DFT results

rev-vdW-DF2 predicts that Hf12Te3S (space group #1) (+3.6% (001) biaxial strain, out-of-plane dimension fixed) has a density of states within about 0.4 eV of the Fermi level of 0.668 states/eV per atom.